Formula; Symmetry; Case; Method; Net spin on all the Al atoms [electrons]; Net spin on all the C atoms [electrons]; Net spin on all the O atoms [electrons]; Net spin on all the Si atoms [electrons]
alpha-Al2O3; R-3c; C on O's site next to Si on Al's site, charge 0, spin 1/2, about C1 symmetry; DFT-HSE06; 0.08; 0.74; 0.17; 0.01